Calculated properties

Pt$_2$Cu$_2$Mn (R-3m, no. 166); PET-OMat-S (machine-learned potential) (remark: not the ground state); formation energy 0.02 eV atom⁻¹
ordered ZnSe$_{0.25}$Te$_{0.75}$ (Cmmm, no. 65); DFT (PBEsol); formation energy -0.20 eV atom⁻¹
LiCu$_3$ (Pm-3m, no. 221); WC; formation energy 0.00 eV atom⁻¹
CaP$_2$O$_4$ (I4/mmm, no. 139); hybrid DFT (HSE06) (remark: doubtful: it includes the strain energy of another functional's geometry); formation energy -1.57 eV atom⁻¹
Cu$_2$HgSiSeTe$_3$ (Cm, no. 8), ordered, space group Cm, 50% unlike pairs; r2SCAN-L (remark: doubtful: it includes the strain energy of another functional's geometry); formation energy -0.08 eV atom⁻¹
AuBGeS$_4$ (I-4, no. 82); WC (remark: doubtful: it includes the strain energy of another functional's geometry); formation energy -0.26 eV atom⁻¹
Pt3Al5 (Cmmm); r2SCAN+SOC (remark: doubtful: it includes the strain energy of another functional's geometry); formation energy -0.77 eV atom⁻¹
Y8C2BiPb3 (Amm2); DFT (PBEsol); formation energy -0.68 eV atom⁻¹
Rb4AuI2Cl (Imma); DFT (r2SCAN); formation energy -1.52 eV atom⁻¹
ordered Hf$_{0.75}$Zr$_{0.25}$Se$_2$ (R-3m, no. 166); DFT-LDA (remark: doubtful: it includes the strain energy of another functional's geometry); formation energy -1.35 eV atom⁻¹
Mg$_2$IrRhZn$_4$ (Amm2, no. 38); DFT (r2SCAN); formation energy -0.27 eV atom⁻¹
Ti4V5 (I4/mmm); DFT (r2SCAN); formation energy 0.09 eV atom⁻¹
ZrTiTa$_2$V$_4$Ge$_4$ (Pmm2, no. 25); MACE-MPA-0 (machine-learned potential); formation energy -0.50 eV atom⁻¹
Co$_3$Zn$_2$Ge (P-3m1, no. 164); DFT (PBEsol); formation energy -0.18 eV atom⁻¹
Fe$_2$CoPt$_8$ (C2/m, no. 12); SevenNet-l3i5 (machine-learned potential) (remark: doubtful: it relaxed to a cell whose proportions differ from the given one's by over 8%); formation energy -0.12 eV atom⁻¹
CoAu$_2$NiIn (P3m1, no. 156); MACE-MPA-0 (machine-learned potential); formation energy 0.26 eV atom⁻¹